First-principles data

r²SCAN gives Pb3As2 in R-3m a transport spin polarisation P_t (negative for minority spin) of 0.00 %, a smallest principal plasma frequency of 2.47 eV, a maximum plasma frequency over all directions of 2.51 eV, a ρλ product of 56.1 10⁻¹⁶ Ω m², a best-axis resistivity scaling figure of merit ρ_0 × λ of 52.3 10⁻¹⁶ Ω m² and a ρλ figure of merit along the least favorable axis of 58.2 10⁻¹⁶ Ω m². r2SCAN+rVV10 gives AcIn4 in Imma a transport spin polarisation P_t (negative for minority spin) of 0.00 %, an rms Fermi velocity of 6.44 10⁵ m/s, a smallest principal plasma frequency of 3.81 eV, a ρλ product of 19.7 10⁻¹⁶ Ω m², a best-axis resistivity scaling figure of merit ρ_0 × λ of 16.8 10⁻¹⁶ Ω m² and a ρλ figure of merit along the least favorable axis of 22.1 10⁻¹⁶ Ω m². r²SCAN gives Y2GeS in R-3m a transport spin polarisation P_t (negative for minority spin) of 0.00 %, a smallest principal plasma frequency of 2.11 eV, a maximum plasma frequency over all directions of 2.54 eV, a ρλ product of 49.5 10⁻¹⁶ Ω m², a best-axis resistivity scaling figure of merit ρ_0 × λ of 44.5 10⁻¹⁶ Ω m² and a ρλ figure of merit along the least favorable axis of 63.6 10⁻¹⁶ Ω m². r²SCAN gives Ba2TaNb4O9 in P4/mmm a transport spin polarisation P_t (negative for minority spin) of 0.00 %, a smallest principal plasma frequency of 0.87 eV, a maximum plasma frequency over all directions of 3.69 eV, a ρλ product of 31.5 10⁻¹⁶ Ω m², a best-axis resistivity scaling figure of merit ρ_0 × λ of 21.7 10⁻¹⁶ Ω m² and a ρλ figure of merit along the least favorable axis of 325.9 10⁻¹⁶ Ω m². r2SCAN+rVV10 predicts that Pd2Se3 in Pbcn has a transport spin polarisation P_t (negative for minority spin) of 0.00 %, an rms Fermi velocity of 3.98 10⁵ m/s, a smallest principal plasma frequency of 3.01 eV, a ρλ product of 19.8 10⁻¹⁶ Ω m², a best-axis resistivity scaling figure of merit ρ_0 × λ of 17.4 10⁻¹⁶ Ω m² and a ρλ figure of merit along the least favorable axis of 21.6 10⁻¹⁶ Ω m². r2SCAN+rVV10 predicts that In3Se2S2 in C2/m has a transport spin polarisation P_t (negative for minority spin) of 0.00 %, an rms Fermi velocity of 8.20 10⁵ m/s, a smallest principal plasma frequency of 1.80 eV, a ρλ product of 33.2 10⁻¹⁶ Ω m², a best-axis resistivity scaling figure of merit ρ_0 × λ of 24.4 10⁻¹⁶ Ω m² and a ρλ figure of merit along the least favorable axis of 117.3 10⁻¹⁶ Ω m². r²SCAN gives TlNb4O5F in P4/mmm a transport spin polarisation P_t (negative for minority spin) of 0.00 %, a smallest principal plasma frequency of 0.75 eV, a maximum plasma frequency over all directions of 3.06 eV, a ρλ product of 36.1 10⁻¹⁶ Ω m², a best-axis resistivity scaling figure of merit ρ_0 × λ of 25.1 10⁻¹⁶ Ω m² and a ρλ figure of merit along the least favorable axis of 291.5 10⁻¹⁶ Ω m². r²SCAN gives Sc2PdGe in Fm-3m a transport spin polarisation P_t (negative for minority spin) of 0.00 %, a smallest principal plasma frequency of 4.19 eV, a maximum plasma frequency over all directions of 4.19 eV, a ρλ product of 14.7 10⁻¹⁶ Ω m², a best-axis resistivity scaling figure of merit ρ_0 × λ of 14.7 10⁻¹⁶ Ω m² and a ρλ figure of merit along the least favorable axis of 14.7 10⁻¹⁶ Ω m².